Calculated properties

[r2SCAN+rVV10 on rescaled r2SCAN geometries] hexagonal tantalum nitride [P-6m2], sulfur trapped by the nitrogen vacancy (remark: not checked against measurements; the small cell strains the interstitial, raising its energy): base-10 logarithm of the number of vacancies per host atom needed to bind half of the sulfur atoms at 100 °C = -122.3, base-10 logarithm of the number of vacancies per host atom needed to bind half of the sulfur atoms at 400 °C = -67.6, base-10 logarithm of the number of vacancies per host atom needed to bind half of the sulfur atoms at 800 °C = -42.2
[RPBE on rescaled r2SCAN geometries] PtAl2 [Fm-3m], S trapped at a vacancy of Al (remark: not checked against measurements; the lowest interstitial has a host atom off its site, which may take a high barrier to reach; in the undisturbed crystal it would dissolve less, bind to vacancies much more strongly and perhaps move faster): base-10 logarithm of the number of vacancies per host atom needed to bind half of the sulfur atoms at 100 °C = -8.3, base-10 logarithm of the number of vacancies per host atom needed to bind half of the sulfur atoms at 400 °C = -4.4, base-10 logarithm of the number of vacancies per host atom needed to bind half of the sulfur atoms at 800 °C = -2.7
[r2SCAN on rescaled RPBE geometries] hexagonal cobalt [P6_3/mmc], S bound to a monovacancy, ferromagnetic state (remark: not checked against measurements; this functional tends to overestimate metals' moments): base-10 logarithm of the number of vacancies per host atom needed to bind half of the sulfur atoms at 100 °C = -56.2, base-10 logarithm of the number of vacancies per host atom needed to bind half of the sulfur atoms at 400 °C = -31.7, base-10 logarithm of the number of vacancies per host atom needed to bind half of the sulfur atoms at 800 °C = -20.4